At the HSE level, InPd₆Sb [I4/mmm] shows a density of states N(E) averaged over approximately E_F ± 0.4 eV of 0.337 states/eV per atom. At the r2SCAN+rVV10 level, I substituting for Se (next to 3 Mn and 1 Ti) in Mn2TiSe4 [P1] (1 in 20) shows a density of states N(E) averaged over approximately E_F ± 0.4 eV of 0.353 states/eV per atom, a spin polarization ratio near the Fermi energy of 64.36 %, a total spin moment per cell of 50.99 μB and a largest single-site spin moment (m_max) of 4.483 μB. According to optPBE-vdW, a neutral hydrogen interstitial (Hᵢ) in AsIn₃S₂ [Immm] (simulation box of 30 atoms) has a density of states N(E) averaged over approximately E_F ± 0.4 eV of 0.257 states/eV per atom. At the GGA-PBEsol level, a lead substitutional on silicon (Pb_Si) in Ir₃Si [I4/mcm] (1 of 8 replaced) shows a density of states N(E) averaged over approximately E_F ± 0.4 eV of 0.606 states/eV per atom.